gas-phase CH3OH activation by Rh(CH2CHCH2)(CO) through oxidative addition to yield RhH(CH2CHCH2)(CH3O)(CO)
functional: ωB97M-V//ωB97X-D3(BJ)
remark: this method missed its lab check on transition metals' reaction enthalpies
ΔH_rxn at 298 K: 8.1 kJ/mol
free enthalpy of reaction Δ_rG at 100 °C and 1 bar: 70.8 kJ/mol
free enthalpy of reaction Δ_rG at 200 °C and 1 bar: 87.8 kJ/mol
free enthalpy of reaction Δ_rG at 300 °C and 1 bar: 104.5 kJ/mol
free enthalpy of reaction Δ_rG at 400 °C and 1 bar: 121.1 kJ/mol

product complex of the gas-phase ligand exchange Nb((CH3)3CN)(N(CH3)2)3 + SiH2I2 → Nb((CH3)3CN)(N(CH3)2)2I + SiH2IN(CH3)2, singlet spin state
functional: ωB97X-D3(BJ)
Nb–N distance (bond broken in the reaction): 2.34 Å
bond order (Mayer) of the Nb–N bond broken on going from reactants to products: 0.39
Si–I distance (bond broken in the reaction): 5.13 Å
bond order (Mayer) of the Si–I bond broken on going from reactants to products: 0.00
Nb–I separation for the bond created by the reaction: 2.73 Å
Mayer bond order of the new Nb–I bond made by the reaction: 0.99

H2O on Ru/Si-terminated RuSi(110) (CsCl type) with 14.4 Si/nm² precoverage, surface cell area 0.97 nm²
functional: optB88-vdW//rev-vdW-DF2
remark: the same calculation in rev-vdW-DF2 missed its lab check on clean surfaces
binding energy to the surface (negative if bound): -0.23 eV

4H-SiC(0001) slab whose top Si atoms each carry one OH, ordered monolayer of the aminosilane C6H17NSi (O-H* + R-SiMe2(NMe2) → O-SiMe2R* + HNMe2, R = ethyl), molecular coverage 2.04 nm⁻², 1 per periodic cell
functional: optB88-vdW on rev-vdW-DF2 geometries
remark: not checked against measurements; on the hexagonally stacked one of this polytype's two terraces
monolayer formation energy per molecule from the uncoated substrate and the vapor (negative values favorable): -0.67 eV

the fourth transition state in the aqueous cleavage of the Hf-O bond of Hf(OH)3-OHf(OH)3 (a cluster model of HfO2) by H3PO4, no further explicit waters, etchant at 1 mol/L, a path on which the metal first binds the new group; at this point: Hf-O forms
functional: ωB97M-V/SMD//B3LYP-D4
Wiberg bond index of the Hf–O bond to the leaving group: 0.58
IAO charge on the central Hf atom: 1.92 e
intrinsic atomic orbital (IAO) charge of the departing oxygen: -0.79 e
Wiberg bond order of the Hf–O bond being formed: 0.08

gas-phase insertion Pt(CH3)3Cp + SiF2 → Pt(SiF2CH3)(CH3)2Cp
functional: PBE0-D3(BJ)//ωB97X-D3(BJ)
remark: the same calculation in ωB97M-V missed its lab check on activation energies; spin-contaminated
enthalpy of activation at 298 K (singlet pathway, from separated reactants): 57.3 kJ/mol

clean α-Al2O3(0001) surface, ordered monolayer of the thiol C7H8S (R-SH → RS* + H*, R = benzyl, H* on a surface anion), molecular coverage 2.56 nm⁻², 1 per periodic cell
functional: BEEF-vdW on rev-vdW-DF2 geometries
remark: not checked against measurements
monolayer formation energy per molecule from the uncoated substrate and the vapor (negative values favorable): -1.82 eV

F on O's site in amorphous InGaZnO4 (cooled at 3 K/ps), at an O site originally bonded to Zn at 2.02 Å, In at 2.07 Å, Zn at 2.10 Å, In at 2.12 Å, Fermi level at the conduction band minimum, against ½F2 and ½O2
functional: DD-PBE0
remark: a learned potential made the glass; not checked against measurements; one site in one model; includes a lasting rearrangement of the glass
formation energy of the defect in the +1 charge state: -0.73 eV